Computed values

| formula | symmetry | system | experimental value | method | remark | result |
|---|---|---|---|---|---|---|
| In₂AlAs₂Sb (100) | Imm2, orthorhombic | thickness t = 8.5 Å | - | WC | doubtful: it includes the strain energy of another functional's geometry | surface energy per unit area 0.55 J m-2 |
| WHfSe₄ | Cm, monoclinic | 2D sheet, 1L | - | rev-vdW-DF2 | - | E_f -0.69 eV/atom |
| TaInS₂ | P6̄m2, hexagonal | - | - | CHGNet 0.3.0 (machine-learned potential) | - | volume 21.6 Å3/atom |
| Hf₄CN₃ | Pm3̄m, cubic | - | - | optB86b-vdW | - | E_f -1.80 eV/atom |
| iron hemiboride (101) | I4/mcm, tetragonal | thickness t = 6.4 Å | - | DFT-LDA | - | magnetic moment 1.41 μB per atom |
| ordered Na₀.₅Li₀.₅H₂N (010) | Fdd2, orthorhombic | thickness t = 6.3 Å | - | DFT (PBE) | doubtful: it includes the strain energy of another functional's geometry | surface energy per unit area 0.17 J m-2 |
| GaAlN2 | P3m1 | (11-20) surface, 9.4 Å film | - | HSE06@PBE | - | calculated E_gap 3.64 eV |
| BiInSe3 | R3m | - | - | GLLB-SC | - | directionally averaged hole effective mass (harmonic mean) 0.456 m_0 |
| PtCu₄ (001) | Immm, orthorhombic | thickness t = 19.5 Å | - | DFT (PBEsol) | - | D(E) averaged from about 0.2 eV below to about 0.2 eV above E_F 0.387 states/eV per atom |
| rhombohedral elemental antimony (0001) | R3̄m, rhombohedral | thickness t = 11.1 Å | Sb (rhombohedral, R-3m): work function = 4.6 eV | DFT (PBE) | - | workfunction 4.35 eV |
| tricobalt boride (001) | Pnma, orthorhombic | thickness t = 4.3 Å | - | DFT (PBEsol) | - | workfunction 5.07 eV |
| ZnN₂O₆ | Pa3̄, cubic | Au_Zn center, 1 out of 4 | - | HSE06@PBE | - | calculated occupied-unoccupied gap 2.274 eV; total magnetic moment per cell 1 Bohr magnetons; largest local spin magnetic moment μ_spin 0.524 Bohr magnetons |
| K5Sr2Sb3 | I4/mmm | - | - | DFT (PBEsol) | doubtful | directionally averaged hole effective mass (harmonic mean) 0.513 m_0 |
| gamma-molybdenum monocarbide (112̄0) | P6̄m2, hexagonal | thickness t = 4.4 Å | - | DFT (PBE) | - | average nearest-neighbor distance ⟨d_NN⟩ 2.074 Å; film thickness (nucleus to nucleus) 2.688 Å; shortest interatomic distance 2.034 Å |
| SrCu₄As₂ | R3̄m, rhombohedral | Si_As center, with 25% silicon | - | r2SCAN meta-GGA | - | D(E) averaged from about 0.4 eV below to about 0.4 eV above E_F 0.241 states/eV per atom |
| Cd₃S₂Se | P3m1, trigonal | Mn_Cd center (site 5 of 6), 1 out of 18 | - | SevenNet-l3i5+D3(BJ) (machine-learned potential) | - | energy of substitution 0.17 eV |
| ilmenite-type sodium metabismuthate | - | Li_Na center, 1 out of 6 | - | MACE-MPA-0 (machine-learned potential) | - | energy of substitution -0.03 eV |
| layered lithium cobalt dioxide (112̄0) | - | thickness t = 5.6 Å | LiCoO2 (R-3m): work function = 4.36 eV (p-type) | RPBE | - | workfunction 4.04 eV |
| Ga3Al3As5Sb | P3m1 | neutral As vacancy (site 1 of 5), 36-atom cell, from the pure elements | - | DFT (PBE) | - | defect formation enthalpy ΔH_f 2.82 eV |
| Fe₇Ni | Im3̄m, cubic | Cu_Ni center, 1 out of 4 | - | DFT (PBE) | - | D(E) averaged from about 0.4 eV below to about 0.4 eV above E_F 0.943 states/eV per atom; spin polarization near E_F -17.62 %; total magnetic moment per cell 70.66 Bohr magnetons; largest local spin magnetic moment μ_spin 2.553 Bohr magnetons |
| PbSiC2 | P3m1 | - | - | DFT (PBE) | - | volume 14.3 Å3/atom |
| HfZrCN | P4/mmm | neutral N vacancy, 32-atom cell | - | r2SCAN meta-GGA | - | D(E) averaged from about 0.4 eV below to about 0.4 eV above E_F 0.232 states/eV per atom |
| Hf₃SSe₅ | P3m1, trigonal | As_Se center (site 1 of 5), 1 out of 20 | - | AM05 | doubtful | total magnetic moment per cell 0.002 Bohr magnetons; largest local spin magnetic moment μ_spin 0.000 Bohr magnetons |
| YLuGe2O7 | C2 | - | - | r2SCAN meta-GGA | - | unit-cell parameter a 6.948 Å; lattice constant b 9.070 Å; c 4.948 Å; mass per unit volume 5.676 g/cc; average nearest-neighbor distance ⟨d_NN⟩ 1.837 Å; cell angle beta (conventional cell) 102.1 degrees |